With ωB97X-D3(BJ), we obtain for gaseous IrOF2⁻ (triplet, anion of: difluorooxoiridium) a Hirshfeld charge of the iridium atom of 0.12 e, a Hirshfeld charge of the oxygen atom of -0.41 e, a Hirshfeld charge per F atom of -0.36 e, a Hirshfeld atomic spin population of iridium of 1.40, a Hirshfeld atomic spin population of oxygen of 0.39 and a Hirshfeld spin population per F atom of 0.10.